{"compound": "monoclinic HfO2", "system": "C-for-O substitution, 4-coordinate O site, mean O–Hf bond length 2.20 Å, spin-only moments 1 μB (charge +1) and 0 μB (charge 0), charge +1 in a higher-lying local minimum", "method": "DFT-r2SCAN", "remark": "one charge is never the lowest (negative U); the spin is unsure; such values missed their lab check", "emission bandwidth at 0 K for electron capture by a center of charge +1 [eV]": 0.51}